When the first transition state in the aqueous cleavage of the Nb-N bond of NbO(OH)2-NHNbO(OH)2 (a cluster model of the oxidised surface of a nitride of Nb) by HF (3 further explicit waters, etchant at 1 mol/L, a path on which the metal first binds the new group; at this point: Nb-F forms) is calculated with B3LYP-D4/C-PCM, the distance between the central Nb and the leaving N is 2.286 Å, the imaginary frequency magnitude is 79 cm^-1, the length of the forming Nb–F bond is 3.034 Å and the attack angle relative to the bond to the leaving group is 94 deg.
When H₂O₂* dissociation to OOH* + H* on N(CH₃)₂/Mo(110) with 4.5 N(CH₃)₂ species/nm² (slab area 1.12 × 10⁻¹⁴ cm² per cell) is calculated with r²SCAN+rVV10//rev-vdW-DF2 (remark: not checked against measurements), the reaction energy relative to isolated adsorbed species, without coadsorbate interactions is -0.37 eV.
When a zinc dopant on a gallium site paired with a silicon dopant on an indium site in CuAu-type In₀.₅Ga₀.₅As (0 charge state, (001) monolayer superlattice of In and Ga planes approximating the largely random alloy) is calculated with r2SCAN meta-GGA (remark: such values missed their lab check; one k-point can split like atoms by about 0.3 eV), the defect-induced change in the 3d binding energy of one arsenic atom 1.3 Å from the center of the defect (initial-state model, relative to the perfect crystal) is 0.14 eV, the defect-induced change in the 3d binding energy of one arsenic atom 3.1 Å from the center of the defect (initial-state model, relative to the perfect crystal) is 0.40 eV, the initial-state ΔEB(As 3d), defective minus perfect crystal, for a single atom 3.2 Å from the defect centre (lower signed value of 2 site types there) is -0.29 eV, the initial-state As 3d core-level binding energy shift relative to the pristine crystal for an atom 3.2 Å from the defect center (higher value of 2 inequivalent site types at that distance) is 0.42 eV, the defect-induced change in the 3d binding energy of one arsenic atom 3.3 Å from the center of the defect (initial-state model, relative to the perfect crystal) is -0.32 eV and the initial-state ΔEB(As 3d), defective minus perfect crystal, for a single atom 4.3 Å from the defect centre (lower signed value of 2 site types there) is -0.30 eV.
We ran HSE06 hybrid DFT on a magnesium dopant on a hafnium site paired with a carbon dopant on an oxygen site in ordered Hf₀.₅Zr₀.₅O₂ (Pc) (spin-1/2 center of approximate C1 symmetry in the +1 charge state, on the O site bonded to 2 Hf and 1 Zr (mean bond length 2.11 Å), polar o-phase, Hf and Zr ordered on alternate (001) planes) (remark: this charge is never the stable one) and found that its total spin population on the C atoms is 0.57 electrons, its total spin population on the Hf atoms is 0.06 electrons, its total spin population on the Mg atoms is 0.02 electrons, its total spin population on the O atoms is 0.29 electrons and its total spin population on the Zr atoms is 0.06 electrons.
We ran optB88-vdW//rev-vdW-DF2 on the surface reaction HCOOH* → HCOO* + H* on the (111) face of iridium at an initial methylcyclopentadienyl (MeCp) coverage of 1.9 nm⁻² (slab area 1.61 × 10⁻¹⁴ cm² per cell) (remark: the same calculation in rev-vdW-DF2 missed its lab check on clean surfaces' barriers; the clean surface's cell may differ in width) and found that its change in transition-state energy from the clean surface, with both energies relative to the gas is -0.13 eV.
We ran BEEF-vdW on rev-vdW-DF2 geometries on an ordered monolayer of the carboxylic acid C13H26O2 (R-COOH → RCOO* + H*, R = dodecyl, H* on a surface anion) on pristine MgO(100) (remark: this kind of calculation missed its lab check) and found that its surface coverage that minimizes the energy per molecule (out of 3.25, 3.79 and 4.55) is 4.55 molecules/nm².
We ran PBEsol on HSE06 geometries on an iron dopant on a boron site in BN (F4̄3m) (charge 0, spin 5/2, about Td symmetry, nucleus: B with 4 N at 1.54 to 1.57 Å, 5.13 Å from the atom with the most spin, mean of 12 alike) and found that its isotropic hyperfine parameter a for ¹¹B is 0.23 MHz, its dipolar hyperfine coupling T of ¹¹B (A∥ = a_iso + 2T) is 0.19 MHz, its boron-11 quadrupole coupling constant (QCC) is 0.11 MHz and its site spin magnetisation (Voronoi-cell integration) is 0.002 electrons.
We ran HSE06//r²SCAN+rVV10 on initially bare Ge(100), with buckled dimers (p(2×2)), after adsorbing 3.1 F per nm² (1.28 nm² cell) (remark: r2SCAN+rVV10 missed its lab check on level shifts) and found that its valence band edge of the top half of the slab, referenced to the vacuum level is -6.31 eV and its LUMO energy of the top half of the slab with respect to the vacuum level is -5.21 eV.